Simulation summary

crystal  space group  system  functional  remark  result
MgVF6  R-3, No. 148  -  PBEsol  -  spin polarisation near the Fermi level 99.78 %; largest spin moment on one atom 0.834 μB
Ni3Fe2Cu3  Cmmm, No. 65  -  PBEsol  -  theoretical band gap 0.0 eV
K3WS4  I-43m  (001) surface, 7.6 Å film  r2SCAN+SOC  doubtful  density of states within about 0.2 eV of the Fermi level 0.712 states/eV per atom
Cd5SSe3Te  R3m  -  HSE06  -  theoretical smallest direct gap 0.795 eV
Mg3Y3Ir2Au  -  (10-10) slab, film thickness ~13 Å, plane indexed on the ordered lattice, La replacing the outermost Y atoms  BLYP  -  work function 1.4 eV
Nb8CN4  P4/mmm, No. 123  chlorine dopant on a carbon site (Cl_C), site fraction 1/4  r2SCAN  -  density of states within about 0.4 eV of the Fermi level 0.571 states/eV per atom
AlB2-type niobium diboride  -  magnesium dopant on a niobium site (Mg_Nb), site fraction 1/8  r2SCAN  -  density of states within about 0.4 eV of the Fermi level 0.278 states/eV per atom
TaRuRhGa  I-4m2, No. 119  zinc dopant on a gallium site (Zn_Ga), site fraction 1/8  BEEF-vdW  -  density of states within about 0.4 eV of the Fermi level 0.345 states/eV per atom
Y2Al  Pnma, No. 62  (001) facet, 4.7 Å thick layer  optB88-vdW  -  theoretical band gap 0.0 eV
CdAg5Al10  Imm2, No. 44  pair in the middle configuration  SCAN+rVV10  doubtful  density of states within about 0.4 eV of the Fermi level 0.361 states/eV per atom
CrCo3  Pm-3m, No. 221  -  vdW-DF2  -  net moment 0.0 μB per atom
VRuCoGa  F-43m  -  OFR2  doubtful: it includes the strain energy of another functional's geometry  energy of formation -0.4 eV per atom